Computed values

Q: What does r²SCAN+rVV10 give for an unsupported 6-cation-layer HfO2 (110) slab cleaved from the tetragonal P42/nmc phase (2 adsorbed HCl per face per 26 Å² surface unit cell, indices based on a 3.6 × 3.6 × 5.2 Å unit cell) (remark: not checked against measurements; it may have no barrier to the lower form; the bare film was held to its symmetry; sensitive to the arrangement of H; only metastable)?
A: The change in ionization potential relative to the bare film (from the bulk VBM, averaged over both surfaces) is 0.61 eV.

Task: estimate the one-shot HSE06 on r²SCAN+rVV10 orbitals and geometries result for a free-standing (100) film of 6 cation layers cut from polar orthorhombic (Pca21) ZrO2 (polar axis c, with 2 × (O replaced by NH) on each face per 26 Å² cell) (remark: not checked against measurements; sensitive to the arrangement of H).
Answer: change in ionization potential relative to the bare film (from the bulk VBM, averaged over both surfaces) -1.86 eV